{"compound": "adsorbate-free TiN(100) paired with non-crystalline SiO2 bearing 4.1 OH per square nanometre", "system": "initial uptake of TiCl4 after the inhibitor acetic acid (100 Pa; a full layer wherever it stays), precursor at 10 Pa", "method": "transition-state theory on r2SCAN+rVV10 (no better than guessing on published processes)", "remark": "this method missed its lab check on sticking probabilities; first steps on ideal surfaces, not a film's selectivity; one patch of a glass that a learned potential made; the limits are for a further step that takes 1 s or no time; the slab has a lower form; this approach missed its lab check on selectivity; uptake on TiN(100) is rough", "lower bound on log10 of the TiN(100):SiO2 uptake-rate ratio at 150 °C": -3.1, "lower bound on log10 of the TiN(100):SiO2 uptake-rate ratio at 250 °C": -5.1, "log10 of the TiN(100)/SiO2 uptake rate ratio, upper limit, at 150 °C": 7.9, "log10 of the TiN(100)/SiO2 uptake rate ratio, upper limit, at 250 °C": 6.3}